Computed values

## MnPtAgPb in P-43m
DFT (PBEsol) results
density of states within about 0.4 eV of the Fermi level: 0.443 states/eV per atom
spin polarisation near the Fermi level: -21.25 %
largest spin moment on one atom: 3.944 μB
energy relative to the F-43m order: 13.75 meV/atom